Computed values

| Formula | Space group | Case | Method | Remark | Substitution energy [eV] |
|---|---|---|---|---|---|
| FeZn2Al6 | P31m | Mg substituting for Zn, 1 in 12 | GGA-PBEsol | - | 0.81 |
| MgSn2 | R32 | Zn atom occupying a Mg lattice site (Zn_Mg), substitution level 1/8 | rev-vdW-DF2 | doubtful: it includes the strain energy of another functional's geometry | 0.44 |
| SnGeSi4 | P3m1 | As atom occupying a Sn lattice site (As_Sn) (next to 1 Ge and 3 Si), substitution level 1/6 | DFT-LDA | doubtful: it includes the strain energy of another functional's geometry | 0.00 |
| Hf3Si2 | P4/mbm | Sb atom occupying a Si lattice site (Sb_Si), substitution level 1/12 | DFT-LDA | doubtful: it includes the strain energy of another functional's geometry | 1.17 |
| Fe3PtN | R-3m | P atom occupying a N lattice site (P_N), substitution level 1/7 | OFR2 | doubtful: it includes the strain energy of another functional's geometry | 2.40 |
| CoPt2 | P-62m | Au substituting for Pt (12-fold site), 1 in 18 | OFR2 | doubtful: it includes the strain energy of another functional's geometry | 0.55 |
| Ba2BiNbO6 | C2/c | Ge substituting for Bi, 1 in 4 | r2SCAN+rVV10 | doubtful: it includes the strain energy of another functional's geometry | 0.21 |
| HfFe4Al | F-43m | W atom occupying a Hf lattice site (W_Hf), substitution level 1/4 | r²SCAN | - | 1.25 |
| Be3ZnTe4 | P-43m | Au substituting for Be, 1 in 12 | r2SCAN+D3(BJ) | doubtful | 1.45 |
| SrCaIr2Si2 | P4mm | Ni atom occupying an Ir lattice site (Ni_Ir), substitution level 1/8 | r2SCAN-L | doubtful: it includes the strain energy of another functional's geometry | 0.88 |
| ZnHfN2 | P3m1 | C atom occupying a N lattice site (C_N) (6-fold site), substitution level 1/18 | GGA-PBEsol | - | 3.11 |
| Ba2Au2SnAs | P-6m2 | Zn substituting for As, 1 in 4 | r2SCAN+SOC | doubtful: it includes the strain energy of another functional's geometry | 1.36 |
| GeSi3C3Sn | P1 | N atom occupying a C lattice site (N_C) (site 6 of 6), substitution level 1/12 | r2SCAN+SOC | doubtful: it includes the strain energy of another functional's geometry | -0.42 |
| orthorhombic beryllium silicon nitride | - | Rh atom occupying a Si lattice site (Rh_Si), substitution level 1/8 | SevenNet-l3i5 (machine-learned potential) | - | 6.17 |
| SnC2O4 | C2/c | Si substituting for C, 1 in 12 | DFT-LDA | doubtful: it includes the strain energy of another functional's geometry | -1.72 |
| MoSi2-type Ti2Pd | I4/mmm | Pt substituting for Ti, 1 in 18 | DFT-LDA | doubtful: it includes the strain energy of another functional's geometry | -0.39 |
| Ba3Ag8Ga3 | P-1 | La substituting for Ba (17-fold site), 1 in 6 | PET-OMat-S (machine-learned potential) | - | -0.52 |
| cinnabar-phase cadmium telluride | - | Au atom occupying a Cd lattice site (Au_Cd), substitution level 1/12 | PET-MAD-S 1.6 (machine-learned potential) | - | 1.24 |
| molybdenum diphosphide | Cmc2_1 | In atom occupying a Mo lattice site (In_Mo), substitution level 1/12 | PET-MAD-S 1.6 (machine-learned potential) | - | 3.60 |
| UCrC2 | Pnma | B substituting for C (6-fold site), 1 in 16 | HSE | doubtful: it includes the strain energy of another functional's geometry | 0.86 |
| RhTeBr | P3m1 | Mn atom occupying a Rh lattice site (Mn_Rh), substitution level 1/9 | DFT-LDA | doubtful: it includes the strain energy of another functional's geometry | 0.99 |
| Hf6VAs2 | P31m | Nb atom occupying a Hf lattice site (Nb_Hf) (12-fold site), substitution level 1/18 | PET-MAD-S 1.6 (machine-learned potential) | - | 0.01 |
| Y3Ru2Au | P4/mmm | Cd atom occupying an Au lattice site (Cd_Au), substitution level 1/4 | SOGGA | doubtful: it includes the strain energy of another functional's geometry | 0.98 |
| alpha-KTe | - | Rb substituting for K (site 1 of 2), 1 in 18 | PET-OMat-S (machine-learned potential) | - | 0.03 |